Computed values

Compound	System	Functional	Remark	Result
Si(100)-(2×1), with one I on each dimer atom	etch step (*Si)2(*SiI)SiI + F2(g) → (*Si)2SiIF + *SiIF (F2 breaking the Si-Si dimer bond), 1.18 nm² cell	RPBE//r2SCAN+rVV10	not checked against measurements; a ligand bridges two atoms, which the equation doesn't show; includes the strain of a crowded layer	product energy relative to the separated reactants -4.75 eV
hydrogen-free silicon oxycarbide glass with 9 atomic percent carbon (simulated as Si42C10O64)	reaction Si-C + CH3OH → Si-OCH3 + H-C of one molecule with one Si-C bond, reaction at Si having 2 Si–O and 2 Si–C bonds, cleaving a representative 1.95 Å bond to C that is 4-fold coordinated by Si at 96°, 103° and 127° to the cleaved bond	rev-vdW-DF2 on r2SCAN+rVV10 geometries	the same calculation in r2SCAN+rVV10 missed its lab check on reaction energies; the glass is a bond-switching model	reaction energy relative to the gas-phase molecule and the pristine glass (negative = exothermic) 1.01 eV
the reaction HCOOH* → COOH* + H* on Ru(10-15) precovered with 1.8 PhEt per nm²	1.69 nm² cell, PhEt: ethylbenzene	RPBE//rev-vdW-DF2	not checked against measurements; an adsorbed state may be short-lived	energy change of the surface reaction, each species adsorbed on its own -0.88 eV
reaction Ru(cyclo[C(CHCH3)CHCHCHCH])* → Ru* + cyclo[C(CHCH3)CHCHCHCH]* on Ru/Si-terminated CsCl-type RuSi(110) precovered with 12.3 Si per nm²	periodic surface cell of 0.97 square nanometres	r2SCAN+rVV10//rev-vdW-DF2	this method puts whole depositions too far uphill; the surface itself rearranges	energy change of the surface reaction, each species adsorbed on its own -0.18 eV
elementary step Al(acac)(CH3)2* → Al(acac)(CH3)* + CH3* on the rhodium (100) surface	acac: acetylacetonate	r2SCAN+rVV10//rev-vdW-DF2	this method puts whole depositions too far uphill	energy change of the surface reaction, each species adsorbed on its own -0.71 eV
hydroxylated m-HfO2(001) (7.6 bridging OH nm⁻²)	reaction O-H* + O-Mg(C5H5)* → (O)2Mg* + CpH (later ligand exchange; following O-H* + MgCp2 → O-Mg(C5H5)* + CpH; the grafted Mg is bonded to two O and one OH of the surface), computational cell spanning 1.06 nm^2	rev-vdW-DF2//r2SCAN+rVV10	not checked against measurements	reaction energy to the separated products 2.21 eV; reaction energy to the separated products, at the best site found 1.30 eV; energy change to the adsorbed products, before desorption 1.01 eV; energy of desorption of the volatile reaction product 1.19 eV
amorphous LaAlO3	reaction Al-O + HCl → Al-Cl + H-O of one molecule with one Al-O bond, mean over 3 typical bonds	r2SCAN on r2SCAN+rVV10 geometries	the same calculation in r2SCAN+rVV10 missed its lab check on reaction energies; a learned potential made the glass; the search is unsure in glasses with a metal; many such bonds gave no path; at some sites the attacked bond doesn't fully break; at some sites it includes a lasting rearrangement of the glass	reaction energy relative to the gas-phase molecule and the pristine glass (negative = exothermic) 1.12 eV
IrO(acac)(ads) → IrO(ads) + acac(ads) on Ir(100)	acac: acetylacetonate	RPBE//rev-vdW-DF2	this method puts whole depositions too far uphill	energy change of the surface reaction, each species adsorbed on its own -1.41 eV
SiHF2(ads) → SiF2(ads) + H(ads) on the Pt(111) surface	-	optB88-vdW//rev-vdW-DF2	not checked against measurements	energy change of the surface reaction, each species adsorbed on its own -0.90 eV
reaction CH3* → CH2* + H* on Si-terminated IrSi(011) (axes b < a < c) precovered with 8.9 CH3 per nm²	periodic surface cell of 1.57 square nanometres	rev-vdW-DF2	not checked against measurements; the layer has a lower arrangement that the search missed	energy change of the surface reaction, each species adsorbed on its own -0.55 eV
reaction Co(acac)3* → Co(acac)2* + acac* on Al/Co-terminated CoAl(110)	acac: acetylacetonate	RPBE//rev-vdW-DF2	this method puts whole depositions too far uphill; the program warned about an electronic state	energy change of the surface reaction, each species adsorbed on its own -1.20 eV
the reaction SiIOCH3* → SiOCH3* + I* on Si-terminated HfSi(210) (axes b < c < a)	-	RPBE//rev-vdW-DF2	not checked against measurements	energy change of the surface reaction, each species adsorbed on its own -0.16 eV